First-principles data

- ZrC (Fm-3m), In migration by the vacancy mechanism, on C's site, paired with a vacancy of C: r2SCAN meta-GGA (remark: not checked against measurements) solute-vacancy binding energy (positive if they attract) 0.08 eV
- Nb4N3 (I4/mmm), vacancy-mediated gold diffusion, substituting for Nb, as a complex with a vacant Nb site: RPBE on r2SCAN geometries (remark: not checked against measurements) solute-vacancy binding energy (positive if they attract) 0.78 eV
- TiTaN2 (I4_1/amd), vacancy-mediated silicon diffusion, ordered alloy, substitutional on the N site, paired with a N vacancy: PBEsol on r2SCAN geometries (remark: not checked against measurements) solute-vacancy binding energy (positive if they attract) 0.73 eV
- W2C (P-31m), vacancy-mediated iron diffusion, substituting for W, as a complex with a vacant W site: r2SCAN meta-GGA (remark: not checked against measurements) solute-vacancy binding energy (positive if they attract) 0.15 eV
- V2N (P-31m), vacancy-mediated zirconium diffusion, V-site substitutional–vacancy pair, vacancy also on the V site: PBEsol on r2SCAN geometries (remark: not checked against measurements) solute-vacancy binding energy (positive if they attract) 0.31 eV
- Ta2N (P-31m), vacancy-mediated vanadium diffusion, substituting for Ta, as a complex with a vacant Ta site: r2SCAN meta-GGA (remark: not checked against measurements) solute-vacancy binding energy (positive if they attract) 0.16 eV
- Mo3Si (Pm-3n), vacancy-mediated calcium diffusion, substituting for Mo, as a complex with a vacant Mo site: r2SCAN meta-GGA (remark: not checked against measurements) solute-vacancy binding energy (positive if they attract) 1.62 eV
- NiSi (Pnma), vacancy-mediated scandium diffusion, Ni sublattice, paired with V_Ni, lattice parameters b < a < c: optB86b-vdW on r2SCAN geometries (remark: not checked against measurements; the host rearranges differently round the pair and the lone vacancy; in the lowest pair an atom of Si has filled the Ni vacancy and left its own site empty) solute-vacancy binding energy (positive if they attract) 0.86 eV
- MoP (P-6m2), Cd migration by the vacancy mechanism, on P's site, paired with a vacancy of P: PBEsol on r2SCAN geometries (remark: not checked against measurements) solute-vacancy binding energy (positive if they attract) 0.05 eV
- TiAl3 (I4/mmm), vacancy-mediated tungsten diffusion, starting from W_Al + V_Al, lowest-energy pair with W moved to the Ti site: PBEsol on r2SCAN geometries (remark: not checked against measurements; a lower, disordered structure isn't counted; the host rearranges differently round the pair and the lone vacancy) solute-vacancy binding energy (positive if they attract) 0.59 eV
- NbAl3 (I4/mmm), vacancy-mediated tantalum diffusion, substituting for Al, as a complex with a vacant Al site: r2SCAN meta-GGA (remark: not checked against measurements) solute-vacancy binding energy (positive if they attract) 0.45 eV
- MoC (P-6m2), vacancy-mediated zinc diffusion, substituting for Mo, as a complex with a vacant Mo site: RPBE on r2SCAN geometries (remark: not checked against measurements; the host rearranges differently round the pair and the lone vacancy) solute-vacancy binding energy (positive if they attract) 0.57 eV
- NbN (P-6m2), vacancy-mediated beryllium diffusion, substituting for Nb, as a complex with a vacant Nb site: optB86b-vdW on r2SCAN geometries (remark: not checked against measurements) solute-vacancy binding energy (positive if they attract) 1.31 eV
- HfC (Fm-3m), Ni migration by the vacancy mechanism, on Hf's site, paired with a vacancy of Hf: PBEsol on r2SCAN geometries (remark: not checked against measurements) solute-vacancy binding energy (positive if they attract) 2.92 eV
- RuTi (Pm-3m), vacancy-mediated lithium diffusion, substituting for Ti, as a complex with a vacant Ti site: optB86b-vdW on r2SCAN geometries (remark: not checked against measurements; may not be converged with the cell's size) solute-vacancy binding energy (positive if they attract) -0.52 eV
- ScAl (Pm-3m), vacancy-mediated silver diffusion, substituting for Sc, as a complex with a vacant Sc site: optB86b-vdW on r2SCAN geometries (remark: not checked against measurements) solute-vacancy binding energy (positive if they attract) 0.08 eV
- Mo3Al (Pm-3n), vacancy-mediated cadmium diffusion, substituting for Mo, as a complex with a vacant Mo site: PBEsol on r2SCAN geometries (remark: not checked against measurements) solute-vacancy binding energy (positive if they attract) 1.58 eV
- MoSi2 (I4/mmm), vacancy-mediated yttrium diffusion, substituting for Mo, as a complex with a vacant Mo site: PBEsol on r2SCAN geometries (remark: not checked against measurements; may not be converged with the cell's size) solute-vacancy binding energy (positive if they attract) 0.32 eV
- TiSi2 (Cmcm), vacancy-mediated cadmium diffusion, substituting for Si, with an Si vacancy partner, cell setting a < c < b: PBEsol on r2SCAN geometries (remark: not checked against measurements) solute-vacancy binding energy (positive if they attract) -0.01 eV
- IrAl (Pm-3m), vacancy-mediated cadmium diffusion, substituting for Ir, as a complex with a vacant Ir site: optB86b-vdW on r2SCAN geometries (remark: not checked against measurements) solute-vacancy binding energy (positive if they attract) 0.10 eV
- Ta2C (P-3m1), vacancy-mediated tin diffusion, substituting for Ta, as a complex with a vacant Ta site: r2SCAN meta-GGA (remark: not checked against measurements) solute-vacancy binding energy (positive if they attract) 1.41 eV
- Ni2Si (Pnma), vacancy-mediated osmium diffusion, Ni sublattice, paired with V_Ni, lattice parameters b < a < c: optB86b-vdW on r2SCAN geometries (remark: not checked against measurements) solute-vacancy binding energy (positive if they attract) 0.16 eV
- ZrB2 (P6/mmm), vacancy-mediated iron diffusion, substituting for Zr, as a complex with a vacant Zr site: r2SCAN meta-GGA (remark: not checked against measurements; may not be converged with the cell's size) solute-vacancy binding energy (positive if they attract) 0.00 eV
- TaN (P-6m2), vacancy-mediated osmium diffusion, substituting for N, as a complex with a vacant N site: RPBE on r2SCAN geometries (remark: not checked against measurements; may not be converged with the cell's size) solute-vacancy binding energy (positive if they attract) 2.34 eV
- AuAl2 (Fm-3m), vacancy-mediated niobium diffusion, substituting for Al, as a complex with a vacant Al site: PBEsol on r2SCAN geometries (remark: not checked against measurements) solute-vacancy binding energy (positive if they attract) 0.52 eV
- Ta2AlC (P6_3/mmc), vacancy-mediated bismuth diffusion, substituting for Al, as a complex with a vacant Al site: r2SCAN meta-GGA (remark: not checked against measurements; may not be converged with the cell's size) solute-vacancy binding energy (positive if they attract) 0.62 eV
- Ni3Si (Pm-3m), vacancy-mediated germanium diffusion, starting from Ge_Ni + V_Ni, lowest-energy pair with Ge moved to the Si site: PBEsol on r2SCAN geometries (remark: not checked against measurements; the host rearranges differently round the pair and the lone vacancy) solute-vacancy binding energy (positive if they attract) 0.32 eV
- V2AlC (P63/mmc), Ca migration by the vacancy mechanism, on Al's site, paired with a vacancy of Al: r2SCAN meta-GGA (remark: not checked against measurements) solute-vacancy binding energy (positive if they attract) 0.15 eV
- RhAl (Pm-3m), vacancy-mediated magnesium diffusion, substituting for Rh, as a complex with a vacant Rh site: PBEsol on r2SCAN geometries (remark: not checked against measurements) solute-vacancy binding energy (positive if they attract) 0.20 eV
- ZrN (Fm-3m), vacancy-mediated beryllium diffusion, substituting for N, as a complex with a vacant N site: optB86b-vdW on r2SCAN geometries (remark: not checked against measurements) solute-vacancy binding energy (positive if they attract) 0.21 eV
- RuAl (Pm-3m), Zr migration by the vacancy mechanism, on Al's site, paired with a vacancy of Al: RPBE on r2SCAN geometries (remark: not checked against measurements; a structure wasn't relaxed in its final electronic state; the vacancy wasn't relaxed in its final electronic state; in the lowest pair an atom of Ru has filled the Al vacancy and left its own site empty) solute-vacancy binding energy (positive if they attract) 0.12 eV
- Ti2AlN (P6_3/mmc), vacancy-mediated antimony diffusion, substituting for Al, as a complex with a vacant Al site: r2SCAN meta-GGA (remark: not checked against measurements) solute-vacancy binding energy (positive if they attract) 0.43 eV